DFT results

Compound  Space group  System  Method  Remark  Result
amorphous 4:2:3 indium-gallium-zinc oxide  -  O atom (of a hydroxyl; neighbours Zn at 2.02 Å (which has 4 O), In at 2.21 Å (6 O), Zn at 2.26 Å (5 O); H at 0.970 Å; 0.97 Å from the defect) at interstitial H (charge +1; as a hydroxyl; nearest metals Zn at 2.5 Å, Zn at 2.7 Å, Zn at 2.8 Å, In at 2.9 Å and Ga at 3.6 Å)  r²SCAN with half a core hole  such values missed their lab check; a learned potential made the glass  O K-edge XANES onset shift (same atom, with defect minus without) 2.32 eV; defect-induced shift of the same atom's O K-edge absorption centroid 1.15 eV
β-Si<sub>3</sub>N<sub>4</sub>(0001) covered with NH<sub>2</sub> (6.0 nm⁻²) and NH (6.0 nm⁻²)  -  band of the antisymmetric N-H stretch of hydrogen-bonded NH2 bonded to N (mixed with the N-H stretch of NH bonded to Mo and N; one mode per cell) at the reacting site after the step N-MoF5* + N2H4 → N-MoF4(NHNH2)* + HF (earlier: MoF6 binds at N-H and loses F as HF; one surface proton had also moved), A<sub>cell</sub> = 1.5 nm²  r²SCAN+rVV10  not checked against measurements; the product may have lower forms  IR band intensity per simulation cell (electric field along the surface normal) 0.3 km/mol
copper  Fm-3m  Ni_Cu at the (111) CTB  DFT-r2SCAN  this method missed its lab check  Δγ per 1% of sites (dilute random solution estimate) 0.6 mJ/m²
indium gallium zinc oxide  P2/m  complex formed by a missing In atom and H in an interstitial position, Ga/Zn row ordering, q = -1, S = 1/2, In site with 6 O neighbors at 2.19 Å on average, near-Cs symmetry  DFT-HSE06  -  net spin magnetization summed over all Ga sites 0.00 electrons; net spin magnetization summed over all H sites 0.00 electrons; net spin magnetization summed over all In sites -0.01 electrons; net spin magnetization summed over all O sites 1.01 electrons; net spin magnetization summed over all Zn sites 0.01 electrons